Relaxed structures from a DFT study of an ordered monolayer of the alkyne C20H38 (R-C≡CH → RCC* + ½ H2, R = octadecyl) on bare Ag(111)

They can include metastable forms, forms that only their symmetry keeps from distorting, and reference structures, such as a clean host or a free molecule. Many lattices were held, and may come from another functional. Learned potentials proposed many of the starting structures, and made any amorphous part.

A slab (20 Ag, 40 C and 74 H atoms), relaxed in rev-vdW-DF2 with the first 10 atoms held:
134
Lattice="-7.2064 2.4964 0 0 -4.9927 0 0 0 54" pbc="T T F"
Ag -2.882 -3.328 1
Ag 0 -3.328 1
Ag -4.324 -0.832 1
Ag -1.441 -0.832 1
Ag -5.765 1.664 1
Ag -1.441 -4.161 3.354
Ag -5.765 -1.664 3.354
Ag -2.883 -1.664 3.354
Ag 0 -1.664 3.354
Ag -4.324 0.832 3.354
Ag -4.323 -2.525 5.733
Ag -5.78 -0.024 5.723
Ag -2.92 -0.035 5.715
Ag -0.034 -0.035 5.676
Ag -1.456 -2.538 5.75
Ag -1.465 -0.913 8.04
Ag -5.82 1.59 8.042
Ag -2.94 -3.36 8.123
Ag -0.062 -3.359 8.085
Ag -4.324 -0.847 8.123
C -5.889 -1.8 9.553
C -2.571 0.314 9.778
C -2.052 -0.465 10.599
C -5.619 -1.614 10.748
H -0.438 -1.594 11.318
H -2.021 -2.348 11.518
C -1.491 -1.376 11.592
C -5.313 -1.39 12.143
H -4.47 -0.677 12.218
H -4.051 -3.114 12.553
H -6.18 -0.892 12.621
H -5.782 1.574 12.744
C -4.991 -2.673 12.933
C -1.549 -0.854 13.043
H -0.863 0.006 13.151
H -2.563 -0.467 13.256
H -0.2 -2.362 13.809
H -1.907 -2.791 13.925
C -1.198 -1.95 14.051
C -4.902 -2.375 14.427
H -4.127 -1.606 14.606
H -5.858 -1.917 14.752
H -3.644 0.957 15.025
H -5.378 0.621 15.117
C -4.618 1.404 15.306
C -1.201 -1.505 15.515
H -0.46 -0.695 15.66
H -2.186 -1.064 15.767
H -7.12 -0.598 16.225
H -1.638 -3.466 16.315
C -0.9 -2.656 16.478
C -4.613 -3.227 16.79
H -3.861 -2.435 16.97
H -5.591 -2.776 17.052
H -5.088 -0.207 17.546
H -3.357 0.143 17.476
C -4.34 0.59 17.724
C -0.908 -2.258 17.954
H -0.159 -1.461 18.127
H -1.889 -1.811 18.208
H -6.855 -1.381 18.649
H -1.379 -4.227 18.722
C -0.631 -3.43 18.899
C -4.359 0.991 19.198
H -3.61 -3.205 19.37
H -5.341 1.444 19.438
H -3.109 -0.622 19.914
H -4.84 -0.969 19.979
C -4.093 -0.17 20.152
C -0.646 -3.041 20.378
H -1.627 -2.591 20.627
H -7.103 0.251 20.558
H -6.602 -2.167 21.081
H -1.127 -0.016 21.143
C -0.379 -4.213 21.324
C -4.115 0.24 21.623
H -3.367 1.037 21.795
H -5.098 0.693 21.861
H -2.866 -1.369 22.346
H -4.596 -1.719 22.406
C -3.851 -0.92 22.581
C -0.403 -3.82 22.802
H -1.387 -3.369 23.042
H -6.862 -0.527 22.983
H -6.365 2.049 23.515
H -0.89 -0.79 23.575
C -0.142 0.005 23.754
C -3.88 -0.51 24.053
H -3.136 0.291 24.226
H -4.866 -0.063 24.288
H -4.356 -2.47 24.836
H -2.625 -2.118 24.773
C -3.611 -1.67 25.01
C -0.166 -4.586 25.229
H -6.628 -1.289 25.405
H -1.151 -4.14 25.47
H -6.117 1.292 25.944
H -0.64 -1.556 26.011
C -7.102 1.74 26.184
C -3.637 -1.261 26.482
H -4.624 -0.815 26.719
H -2.895 -0.457 26.654
H -2.376 -2.86 27.207
H -4.104 -3.223 27.268
C -3.364 -2.418 27.442
C -7.123 2.144 27.659
H -6.381 -2.045 27.831
H -0.903 0.091 27.901
H -0.377 -2.319 28.436
H -5.857 0.543 28.375
C -6.845 0.983 28.614
C -3.395 -2.003 28.912
H -4.387 -1.566 29.145
H -2.663 -1.189 29.078
H -2.115 -3.581 29.653
H -3.838 1.03 29.721
C -3.108 -3.147 29.883
C -6.876 1.384 30.089
H -6.144 -2.797 30.265
H -0.662 -0.681 30.329
H -0.093 -3.092 30.843
H -5.584 -0.188 30.814
C -6.586 0.224 31.041
C -3.141 -2.714 31.35
H -2.43 -1.881 31.494
H -4.141 -2.299 31.582
H -1.799 -4.238 32.144
H -3.52 0.311 32.215
C -2.813 -3.844 32.324
C -6.654 0.621 32.516
H -5.939 1.428 32.744
H -0.454 -1.512 32.783
H -6.422 -0.23 33.176
H -2.856 -3.504 33.371

A slab (20 Ag, 40 C and 74 H atoms), relaxed in rev-vdW-DF2 with the first 10 atoms held:
134
Lattice="-7.2064 2.4964 0 0 -4.9927 0 0 0 54" pbc="T T F"
Ag -2.882 -3.328 1
Ag 0 -3.328 1
Ag -4.324 -0.832 1
Ag -1.441 -0.832 1
Ag -5.765 1.664 1
Ag -1.441 -4.161 3.354
Ag -5.765 -1.664 3.354
Ag -2.883 -1.664 3.354
Ag 0 -1.664 3.354
Ag -4.324 0.832 3.354
Ag -4.322 -2.531 5.733
Ag -5.777 -0.033 5.727
Ag -2.92 -0.045 5.718
Ag -0.034 -0.043 5.678
Ag -1.455 -2.548 5.754
Ag -1.46 -0.928 8.045
Ag -5.813 1.586 8.037
Ag -2.929 -3.385 8.122
Ag -0.05 -3.371 8.089
Ag -4.324 -0.866 8.14
C -5.891 -1.832 9.57
C -2.609 0.261 9.775
C -2.11 -0.496 10.627
C -5.689 -1.659 10.78
H -0.499 -1.596 11.394
H -2.073 -2.379 11.546
C -1.563 -1.397 11.638
C -5.455 -1.432 12.189
H -4.653 -0.675 12.301
H -4.127 -3.096 12.631
H -6.365 -0.984 12.634
H -5.847 1.515 12.782
C -5.094 -2.697 12.989
C -1.672 -0.881 13.088
H -1.021 0.004 13.211
H -2.704 -0.534 13.279
H -0.278 -2.329 13.888
H -1.968 -2.832 13.967
C -1.299 -1.961 14.107
C -5.051 -2.395 14.484
H -4.31 -1.596 14.678
H -6.03 -1.975 14.789
H -3.743 0.984 15.106
H -5.466 0.587 15.172
C -4.738 1.396 15.371
C -1.353 -1.514 15.57
H -0.646 -0.676 15.729
H -2.359 -1.111 15.798
H -0.025 -3.058 16.306
H -1.738 -3.486 16.373
C -1.029 -2.652 16.543
C -4.766 -3.235 16.855
H -4.042 -2.42 17.045
H -5.762 -2.815 17.103
H -5.193 -0.226 17.61
H -3.471 0.172 17.556
C -4.47 0.591 17.793
C -1.069 -2.252 18.019
H -0.348 -1.432 18.2
H -2.068 -1.835 18.258
H -6.98 -1.339 18.726
H -1.495 -4.232 18.785
C -0.77 -3.415 18.968
C -4.514 0.992 19.267
H -3.788 -3.184 19.447
H -5.511 1.42 19.497
H -4.954 -0.978 20.05
H -3.231 -0.587 19.999
C -4.228 -0.161 20.227
C -0.807 -3.027 20.447
H -0.079 -2.215 20.634
H -1.801 -2.601 20.687
H -6.733 -2.127 21.156
H -1.251 -0.012 21.211
C -0.52 -4.194 21.394
C -4.275 0.253 21.697
H -5.271 0.682 21.924
H -3.548 1.07 21.872
H -2.992 -1.325 22.434
H -4.716 -1.713 22.488
C -3.989 -0.896 22.662
C -0.558 -3.801 22.872
H -1.552 -3.371 23.109
H -7.034 -0.492 23.054
H -1.003 -0.78 23.649
H -6.484 2.097 23.594
C -0.272 0.032 23.827
C -4.034 -0.48 24.132
H -3.306 0.337 24.305
H -5.03 -0.051 24.36
H -4.471 -2.446 24.926
H -2.748 -2.057 24.87
C -3.745 -1.629 25.098
C -0.314 -4.555 25.301
H -1.309 -4.127 25.534
H -6.793 -1.243 25.477
H -6.236 1.352 26.034
H -0.754 -1.53 26.093
C -0.025 -0.714 26.265
C -3.79 -1.208 26.566
H -3.064 -0.389 26.735
H -4.787 -0.779 26.792
H -2.503 -2.779 27.317
H -4.227 -3.169 27.375
C -3.501 -2.349 27.54
C -0.065 -0.298 27.736
H -6.545 -1.976 27.906
H -1.061 0.131 27.967
H -0.497 -2.265 28.533
H -5.982 0.628 28.48
C -6.981 1.052 28.705
C -3.548 -1.914 29.005
H -4.548 -1.488 29.225
H -2.828 -1.089 29.164
H -2.249 -3.462 29.78
H -3.968 1.12 29.832
C -3.253 -3.043 29.993
C -7.029 1.47 30.176
H -6.316 -2.694 30.348
H -0.826 -0.614 30.404
H -5.711 -0.068 30.926
H -0.214 -3.005 30.953
C -6.722 0.327 31.145
C -3.311 -2.595 31.455
H -2.614 -1.749 31.6
H -4.32 -2.194 31.671
H -1.957 -4.096 32.276
H -3.674 0.432 32.335
C -2.978 -3.712 32.444
C -6.804 0.74 32.616
H -6.106 1.565 32.838
H -0.613 -1.411 32.876
H -6.555 -0.098 33.287
H -3.035 -3.363 33.487

A slab (20 Ag, 40 C and 74 H atoms), relaxed in rev-vdW-DF2 with the first 10 atoms held:
134
Lattice="-7.2064 2.4964 0 0 -4.9927 0 0 0 54" pbc="T T F"
Ag -2.882 -3.328 1
Ag 0 -3.328 1
Ag -4.324 -0.832 1
Ag -1.441 -0.832 1
Ag -5.765 1.664 1
Ag -1.441 -4.161 3.354
Ag -5.765 -1.664 3.354
Ag -2.883 -1.664 3.354
Ag 0 -1.664 3.354
Ag -4.324 0.832 3.354
Ag -4.305 -2.533 5.716
Ag -1.45 -2.528 5.691
Ag -5.764 -0.034 5.722
Ag -7.205 2.46 5.701
Ag -2.9 -0.026 5.771
Ag -5.75 1.61 8.043
Ag -7.175 -0.906 8.054
Ag -1.424 -0.866 8.053
Ag -4.316 -0.849 8.133
Ag -2.855 -3.388 8.158
C -1.282 -2.558 9.603
C -4.838 -2.158 9.772
C -4.742 -2.978 10.7
C -1.194 -2.118 10.758
H -5.244 0.208 11.65
H -3.522 0.565 11.574
C -4.512 1.033 11.753
C -1.11 -1.667 12.132
H -0.339 -0.875 12.217
H -2.07 -1.192 12.419
H -7.034 -0.772 12.835
H -1.555 -3.611 12.973
C -0.799 -2.817 13.109
C -4.553 -3.394 13.187
H -3.818 -2.573 13.278
H -5.544 -2.94 13.375
H -3.276 0.068 14.022
H -4.998 -0.302 14.123
C -4.265 0.52 14.233
C -0.784 -2.359 14.564
H -0.026 -1.563 14.698
H -1.759 -1.892 14.81
H -6.737 -1.461 15.309
H -1.262 -4.296 15.399
C -0.51 -3.497 15.545
C -4.281 1.024 15.678
H -3.535 -3.159 15.796
H -5.265 1.485 15.898
H -3.016 -0.54 16.477
H -4.744 -0.894 16.569
C -4.001 -0.082 16.698
C -0.523 -3.048 17.005
H -1.504 -2.588 17.236
H -6.98 0.25 17.151
H -6.475 -2.143 17.763
H -1 0.008 17.843
C -0.252 -4.182 17.991
C -4.018 0.389 18.154
H -3.271 -3.798 18.291
H -5.001 0.849 18.379
H -2.763 -1.194 18.93
H -4.493 -1.541 19.014
C -3.747 -0.735 19.155
C -0.274 -3.729 19.449
H -6.734 -0.428 19.596
H -1.257 -3.271 19.675
H -6.226 -2.821 20.214
H -0.751 -0.67 20.295
C -0.004 -4.859 20.44
C -3.765 -0.279 20.615
H -4.748 0.179 20.843
H -3.018 0.526 20.759
H -2.51 -1.867 21.383
H -4.24 -2.213 21.465
C -3.493 -1.409 21.61
C -0.024 -4.403 21.898
H -6.484 -1.102 22.042
H -1.007 -3.946 22.124
H -0.496 -1.346 22.745
H -5.972 1.502 22.663
C -6.957 1.957 22.89
C -3.511 -0.955 23.07
H -2.765 -0.149 23.214
H -4.495 -0.497 23.298
H -2.253 -2.539 23.841
H -3.982 -2.889 23.924
C -3.237 -2.082 24.067
C -6.977 2.414 24.347
H -6.231 -1.772 24.49
H -0.754 -4.617 24.573
H -5.72 0.83 25.116
H -0.244 -2.014 25.201
C -6.704 1.288 25.342
C -3.258 -1.623 25.525
H -2.514 -0.815 25.666
H -4.243 -1.167 25.751
H -1.997 -3.204 26.299
H -3.727 -3.554 26.387
C -2.981 -2.746 26.525
C -6.723 1.752 26.798
H -5.98 -2.432 26.935
H -0.502 -0.289 27.023
H -5.457 0.179 27.578
H -7.186 -0.178 27.665
C -6.444 0.633 27.8
C -2.999 -2.281 27.981
H -2.259 -1.469 28.117
H -3.986 -1.829 28.208
H -1.727 -3.848 28.763
H -3.453 0.779 28.845
C -2.716 -3.4 28.984
C -6.466 1.109 29.252
H -5.73 1.926 29.38
H -0.249 -0.938 29.473
H -6.907 -0.817 30.141
H -5.183 -0.44 30.05
C -6.175 0.004 30.267
C -2.745 -2.933 30.44
H -2.014 -2.113 30.579
H -3.737 -2.492 30.661
H -1.453 -4.473 31.233
H -3.17 0.117 31.283
C -2.454 -4.049 31.444
C -6.202 0.495 31.715
H -5.489 1.332 31.824
H -7.2 0.92 31.934
H -4.863 -1.007 32.557
H -6.587 -1.434 32.662
C -5.872 -0.597 32.731
C -2.52 -3.586 32.899
H -3.525 -3.208 33.15
H -1.802 -2.771 33.09
H -2.288 0.586 33.597
H -5.902 -0.214 33.764

A slab (12 Ag, 20 C and 37 H atoms), relaxed in rev-vdW-DF2 with the first 6 atoms held:
69
Lattice="-4.3238 2.4964 0 0 -4.9927 0 0 0 54" pbc="T T F"
Ag 0 -3.328 1
Ag -1.441 -0.832 1
Ag -2.882 1.664 1
Ag -2.883 -1.664 3.354
Ag 0 -1.664 3.354
Ag -1.441 0.832 3.354
Ag -0.004 -4.978 5.722
Ag -1.463 -2.504 5.734
Ag -2.864 -0.011 5.749
Ag -0.019 -3.358 8.069
Ag -2.883 -3.307 8.095
Ag -1.479 -0.812 8.126
C -0.121 -1.581 9.655
C -3.981 0.336 10.654
H -2.56 -0.929 11.532
H -0.413 -4.615 11.703
C -3.471 -0.365 11.821
C -0.177 -3.826 12.439
H -1.117 -3.274 12.625
H -3.149 0.369 12.584
H -3.043 -2.48 13.552
C -3.994 -1.944 13.743
H -0.906 -1.223 13.697
C -0.666 -0.401 14.397
H -3.742 -1.136 14.456
H -1.621 0.133 14.572
H -3.529 0.993 15.554
H -1.375 -2.774 15.692
C -0.167 -0.979 15.721
C -1.155 -1.937 16.382
H -4.261 2.346 16.418
H -2.121 -1.416 16.538
H -4.015 -0.511 17.565
C -0.661 -2.493 17.717
H -1.85 0.692 17.691
C -1.644 -3.456 18.377
H -0.448 -1.654 18.407
H -2.617 -2.945 18.521
H -0.184 -4.512 19.577
C -1.156 -3.999 19.719
H -2.346 -0.814 19.699
H -0.949 -3.154 20.404
C -2.141 0.033 20.382
H -3.113 0.545 20.522
H -0.681 -1.017 21.588
H -2.842 -2.314 21.718
C -1.654 -0.504 21.727
C -2.638 -1.462 22.395
H -1.449 0.344 22.408
H -3.61 -0.95 22.534
H -1.173 -2.5 23.605
C -2.147 -1.989 23.743
H -3.325 1.187 23.756
C -3.125 -2.945 24.423
H -1.942 -1.135 24.417
H -4.101 -2.436 24.555
H -1.656 -3.963 25.643
C -2.63 -3.451 25.777
H -3.805 -0.277 25.822
H -2.424 -2.586 26.436
C -3.606 0.596 26.474
H -0.258 -1.391 26.598
H -2.141 -0.404 27.709
C -3.112 0.11 27.837
H -4.307 -1.714 27.918
C -4.099 -0.824 28.534
H -2.908 0.984 28.482
H -0.738 -2.814 28.714
H -3.715 -1.17 29.507

A slab (12 Ag, 20 C and 37 H atoms), relaxed in rev-vdW-DF2 with the first 6 atoms held:
69
Lattice="-4.3238 2.4964 0 0 -4.9927 0 0 0 54" pbc="T T F"
Ag 0 -3.328 1
Ag -1.441 -0.832 1
Ag -2.882 1.664 1
Ag -2.883 -1.664 3.354
Ag 0 -1.664 3.354
Ag -1.441 0.832 3.354
Ag -0.009 -4.959 5.749
Ag -1.447 -2.498 5.719
Ag -2.868 -0.017 5.743
Ag -2.857 -3.315 8.023
Ag -1.462 -0.832 8.117
Ag -0.013 -3.343 8.156
C -0.036 -1.713 9.691
C -3.714 1.383 10.574
H -2.342 -2.107 11.026
H -1.457 0.447 11.51
C -2.889 -2.914 11.553
C -1.877 -3.846 12.254
H -3.526 -2.419 12.31
H -1.036 -3.227 12.614
H -3.344 -0.216 13.075
H -1.13 -1.298 13.444
C -2.486 0.387 13.43
C -1.486 -0.519 14.143
H -2.9 1.113 14.155
H -0.591 0.074 14.415
H -2.966 -1.736 15.156
H -0.774 -2.921 15.4
C -2.046 -1.172 15.406
C -1.054 -2.106 16.095
H -2.361 -0.382 16.115
H -0.115 -1.553 16.3
H -2.531 -3.236 17.204
H -0.36 -4.491 17.361
C -1.578 -2.705 17.399
C -0.594 -3.666 18.062
H -1.829 -1.889 18.104
H -3.956 -0.647 18.238
H -2.068 0.232 19.21
H -4.233 1.437 19.334
C -1.101 -4.247 19.381
C -0.12 -0.227 20.033
H -1.322 -3.422 20.085
H -3.473 -2.214 20.193
H -1.593 -1.296 21.206
H -3.765 -0.111 21.322
C -0.618 -0.792 21.362
C -3.966 0.728 22.015
H -0.823 0.042 22.061
H -2.991 1.232 22.165
H -1.111 -2.827 23.201
H -3.283 -1.636 23.347
C -0.139 -2.316 23.352
H -0.349 -1.473 24.037
C -3.485 -0.782 24.023
H -2.511 -0.273 24.163
H -0.628 -4.318 25.227
H -2.787 -3.108 25.413
C -3.983 -1.302 25.37
H -4.201 -0.442 26.033
C -3.004 -2.243 26.07
H -2.036 -1.723 26.21
H -0.145 -0.778 27.278
C -3.508 -2.745 27.423
H -2.282 0.444 27.512
H -3.736 -1.878 28.07
C -2.516 1.326 28.13
H -1.566 -3.144 28.331
H -2.911 0.967 29.094

A slab (12 Ag, 20 C and 37 H atoms), relaxed in rev-vdW-DF2 with the first 6 atoms held:
69
Lattice="-4.3238 2.4964 0 0 -4.9927 0 0 0 54" pbc="T T F"
Ag 0 -3.328 1
Ag -1.441 -0.832 1
Ag -2.882 1.664 1
Ag -2.883 -1.664 3.354
Ag 0 -1.664 3.354
Ag -1.441 0.832 3.354
Ag -4.297 -2.505 5.747
Ag -1.439 -2.484 5.72
Ag -2.9 -0.007 5.736
Ag -2.901 -3.304 8.128
Ag -1.443 -0.858 8.054
Ag -4.31 -0.808 8.108
C -1.524 -4.091 9.652
C -1.219 0.245 10.664
H -0.759 -1.583 11.578
H -3.005 -2.722 11.713
C -0.824 -0.509 11.843
C -3.809 -2.548 12.45
H -3.849 -1.458 12.631
H -1.619 -0.43 12.611
H -3.514 0.617 13.568
H -1.357 -3.092 13.702
C -3.512 1.709 13.756
C -2.188 -2.889 14.404
H -0.012 -0.606 14.474
H -2.177 -1.795 14.577
H -1.959 0.29 15.564
C -1.931 -3.607 15.728
H -4.096 -0.967 15.691
H -2.76 -3.39 16.429
C -0.604 -3.23 16.383
H -0.569 -2.133 16.534
H -0.408 -0.035 17.573
C -0.367 -3.931 17.72
H -2.532 -1.312 17.691
H -1.199 -3.692 18.411
C -3.365 -1.062 18.377
H -3.319 0.036 18.514
H -3.184 -2.848 19.587
C -3.139 -1.749 19.723
H -0.978 -1.633 19.703
H -3.973 -1.499 20.407
C -1.814 -1.376 20.383
H -1.766 -0.276 20.512
H -1.646 -3.152 21.609
C -1.596 -2.052 21.735
H -3.759 0.552 21.722
H -2.432 -1.792 22.414
C -0.272 -1.68 22.397
H -0.221 -0.579 22.519
H -0.114 -3.45 23.631
C -0.063 -2.349 23.754
H -2.225 0.254 23.751
H -0.901 -2.084 24.427
C -3.065 0.518 24.423
H -3.014 1.618 24.548
H -2.917 -1.257 25.651
C -2.868 -0.157 25.779
H -0.705 -0.057 25.809
H -3.714 0.103 26.443
C -1.555 0.212 26.466
H -1.502 -3.681 26.588
H -1.421 -1.556 27.702
C -1.376 -0.458 27.829
H -3.522 -2.843 27.903
H -2.231 -0.194 28.478
C -0.07 -0.075 28.521
H -0.02 -3.98 28.698
H -4.287 1.919 29.495

A slab (28 Ag, 40 C and 74 H atoms), relaxed in rev-vdW-DF2 with the first 14 atoms held:
142
Lattice="-10.089 -2.4964 0 0 -4.9927 0 0 0 54" pbc="T T F"
Ag -7.206 -5.825 1
Ag -4.324 -5.825 1
Ag -8.648 -3.328 1
Ag -5.765 -3.328 1
Ag -2.882 -3.328 1
Ag 0 -3.328 1
Ag -1.441 -0.832 1
Ag -8.648 -6.657 3.354
Ag -7.206 -4.161 3.354
Ag -4.324 -4.161 3.354
Ag -1.441 -4.161 3.354
Ag -5.765 -1.664 3.354
Ag -2.883 -1.664 3.354
Ag 0 -1.664 3.354
Ag -8.656 -4.984 5.727
Ag -2.917 -4.994 5.731
Ag -7.229 -2.499 5.693
Ag -4.361 -2.514 5.729
Ag -1.491 -2.515 5.688
Ag -0.023 -0.033 5.726
Ag -5.778 -5.03 5.791
Ag -0.049 -3.318 8.013
Ag -7.264 -5.838 8.104
Ag -8.722 -3.353 8.149
Ag -5.808 -3.391 8.087
Ag -2.943 -3.374 8.091
Ag -1.429 -0.799 8.052
Ag -4.367 -5.857 8.19
C -7.421 -2.534 9.675
C -2.941 -1.687 9.686
C -2.016 -1.75 10.522
C -6.671 -2.336 10.646
H -0.027 -3.697 10.975
H -0.092 -1.196 11.147
H -4.583 -3.962 11.302
H -4.931 -1.496 11.447
C -0.947 -1.799 11.513
C -5.741 -2.187 11.749
C -0.437 -3.208 11.879
H -1.286 -3.825 12.222
C -5.12 -3.53 12.169
H -5.928 -4.239 12.426
H -1.296 -1.299 12.438
H -8.579 -5.064 12.567
H -6.248 -1.724 12.616
H -8.513 -2.558 12.76
C -9.455 -5.61 12.971
H -3.105 -5.213 13.022
H -3.337 -2.694 13.051
C -4.168 -3.362 13.348
C -8.999 -6.949 13.551
H -9.845 -4.984 13.798
C -3.606 -4.685 13.856
H -9.883 -2.536 13.88
H -4.443 -5.343 14.164
H -4.691 -2.848 14.177
H -7.205 -6.123 14.449
H -6.98 -3.65 14.5
C -8.05 -6.777 14.74
H -1.784 -3.891 14.709
H -1.623 -1.422 14.782
C -2.64 -4.517 15.025
C -7.5 -3.094 15.304
H -8.575 -6.227 15.545
H -8.34 -3.742 15.622
C -2.124 -0.847 15.586
H -3.141 -3.951 15.835
H -2.983 -1.47 15.903
H -5.453 -4.742 16.243
H -5.712 -2.227 16.164
H -0.298 -5.05 16.432
C -6.543 -2.887 16.48
H -0.172 -2.58 16.533
C -1.161 -0.67 16.757
C -5.969 -4.184 17.049
H -7.066 -2.336 17.285
C -0.656 -1.988 17.335
H -6.798 -4.837 17.384
H -1.658 -5.079 17.556
H -1.518 -2.596 17.675
H -4.16 -3.319 17.868
H -3.939 -5.835 18.012
H -8.903 -3.692 18.14
C -4.998 -3.958 18.21
H -8.777 -6.21 18.297
C -9.765 -4.294 18.49
C -4.438 -5.248 18.808
H -5.506 -3.378 19.005
C -9.252 -5.601 19.091
H -5.275 -5.88 19.164
H -0.157 -1.195 19.284
H -0.019 -3.705 19.457
H -2.614 -4.385 19.6
H -2.419 -1.909 19.775
H -7.405 -4.778 19.853
C -3.456 -5.011 19.957
H -7.243 -2.293 20.066
C -8.256 -5.379 20.227
C -2.906 -1.307 20.567
H -3.954 -4.416 20.748
C -7.724 -6.668 20.85
H -3.747 -1.925 20.937
H -8.731 -4.764 21.015
H -8.571 -2.28 21.231
H -1.07 -0.451 21.336
H -0.885 -2.965 21.53
H -5.884 -5.81 21.594
C -1.913 -1.069 21.705
H -5.696 -3.318 21.865
C -6.73 -6.411 21.982
C -1.367 -2.356 22.32
H -2.399 -5.456 22.496
C -6.187 -2.688 22.634
H -2.21 -2.969 22.696
H -7.213 -5.783 22.755
H -7.03 -3.294 23.022
H -9.61 -4.008 23.076
H -9.441 -6.513 23.32
H -4.367 -1.784 23.369
C -0.372 -2.113 23.455
H -4.143 -4.283 23.661
C -5.201 -2.397 23.763
C -9.936 -5.893 24.093
H -0.851 -1.487 24.233
C -4.632 -3.648 24.428
H -0.701 -3.998 24.459
H -5.697 -1.77 24.529
H -5.459 -4.26 24.84
H -8.104 -5.054 24.88
H -2.809 -2.722 25.12
C -8.965 -5.645 25.248
H -7.957 -2.585 25.164
H -2.568 -5.239 25.452
C -3.629 -3.335 25.539
C -8.466 -6.933 25.899
H -9.462 -5.014 26.007
C -3.052 -4.586 26.198
H -4.119 -2.704 26.302
H -9.304 -2.52 26.32
H -7.756 -6.729 26.716
H -3.844 -5.178 26.685
H -2.301 -4.335 26.964

A slab (28 Ag, 40 C and 74 H atoms), relaxed in rev-vdW-DF2 with the first 14 atoms held:
142
Lattice="-10.089 -2.4964 0 0 -4.9927 0 0 0 54" pbc="T T F"
Ag -7.206 -5.825 1
Ag -4.324 -5.825 1
Ag -8.648 -3.328 1
Ag -5.765 -3.328 1
Ag -2.882 -3.328 1
Ag 0 -3.328 1
Ag -1.441 -0.832 1
Ag -8.648 -6.657 3.354
Ag -7.206 -4.161 3.354
Ag -4.324 -4.161 3.354
Ag -1.441 -4.161 3.354
Ag -5.765 -1.664 3.354
Ag -2.883 -1.664 3.354
Ag 0 -1.664 3.354
Ag -8.659 -5.04 5.741
Ag -5.798 -4.997 5.731
Ag -7.222 -2.517 5.688
Ag -4.34 -2.522 5.733
Ag -1.472 -2.499 5.695
Ag -0.05 -0.014 5.719
Ag -2.913 -4.998 5.778
Ag -8.686 -3.365 8.012
Ag -4.342 -5.794 8.086
Ag -5.823 -3.371 8.09
Ag -0.003 -3.397 8.071
Ag -1.472 -0.85 8.111
Ag -7.291 -5.843 8.153
Ag -2.918 -3.344 8.168
C -5.916 -1.663 9.633
C -1.556 -2.573 9.716
C -0.651 -2.441 10.562
C -5.197 -1.758 10.643
H -8.861 -4.18 11.113
H -8.644 -6.66 11.168
H -3.482 -3.799 11.336
C -9.677 -4.793 11.549
H -3.381 -1.305 11.546
C -4.312 -1.853 11.788
C -9.096 -6.136 12.031
C -3.931 -3.286 12.204
H -9.924 -6.772 12.396
H -10.055 -4.222 12.42
H -4.842 -3.848 12.482
H -4.768 -1.328 12.649
H -7.213 -5.344 12.74
H -7.023 -2.837 12.913
H -1.971 -5.138 13.019
H -2.067 -2.63 13.048
C -8.058 -5.943 13.135
C -2.937 -3.235 13.363
C -7.532 -2.264 13.713
C -2.442 -4.59 13.858
H -8.503 -5.342 13.954
H -8.39 -2.887 14.035
H -3.301 -5.208 14.183
H -3.394 -2.687 14.211
H -5.728 -1.441 14.595
H -5.555 -3.964 14.696
H -0.582 -3.853 14.683
H -0.475 -1.382 14.742
C -6.586 -2.073 14.9
C -1.448 -4.459 15.012
C -6.065 -3.383 15.488
C -0.95 -0.802 15.558
H -7.106 -6.49 15.692
H -6.923 -4.006 15.811
H -1.919 -3.884 15.834
H -1.815 -1.409 15.89
H -4.257 -2.555 16.347
H -4.071 -5.073 16.429
H -9.185 -2.542 16.373
H -9.075 -5.059 16.471
C -5.108 -3.19 16.665
C -10.052 -3.142 16.712
C -4.573 -4.503 17.235
C -9.554 -4.47 17.278
H -0.436 -5.05 17.522
H -5.619 -2.622 17.468
H -5.423 -5.133 17.562
H -0.33 -2.577 17.616
H -7.707 -3.693 18.094
H -2.75 -3.686 18.071
H -7.585 -6.21 18.212
H -2.574 -1.211 18.162
C -8.571 -4.297 18.435
C -3.601 -4.315 18.399
C -8.066 -5.616 19.014
C -3.07 -5.63 18.968
H -9.051 -3.704 19.238
H -4.1 -3.742 19.207
H -3.921 -1.263 19.301
H -8.927 -6.222 19.358
H -6.222 -4.823 19.822
H -1.239 -4.819 19.794
H -1.073 -2.344 19.904
H -6.088 -2.346 19.956
C -2.093 -5.441 20.129
C -7.082 -5.429 20.169
C -1.566 -1.761 20.706
C -6.57 -1.749 20.756
H -2.586 -4.86 20.933
H -7.565 -4.834 20.968
H -2.419 -2.381 21.046
H -7.428 -2.356 21.106
H -9.823 -3.441 21.521
H -4.726 -5.939 21.554
H -9.658 -5.958 21.659
H -4.586 -3.461 21.707
C -5.584 -1.551 21.907
C -0.588 -1.563 21.864
C -5.069 -2.859 22.503
C -0.06 -2.87 22.455
H -6.066 -5.943 22.702
H -1.08 -0.974 22.662
H -0.911 -3.485 22.805
H -5.927 -3.465 22.856
H -8.313 -4.541 23.25
H -3.225 -2.052 23.297
H -8.156 -2.065 23.432
H -3.081 -4.563 23.466
C -9.166 -5.151 23.607
C -4.084 -2.654 23.654
C -8.639 -6.447 24.22
C -3.568 -3.959 24.258
H -9.654 -4.546 24.397
H -4.566 -2.049 24.446
H -9.49 -7.051 24.591
H -4.425 -4.566 24.613
H -6.795 -5.62 24.984
H -1.74 -3.131 25.059
H -6.647 -3.157 25.23
H -1.554 -0.667 25.218
C -7.648 -6.215 25.361
C -2.587 -3.749 25.411
C -2.058 -5.059 25.993
C -7.133 -2.518 25.985
H -8.129 -5.593 26.139
H -3.081 -3.161 26.206
H -2.878 -5.672 26.4
H -7.959 -3.1 26.425
H -1.334 -4.882 26.805
H -6.398 -2.323 26.783
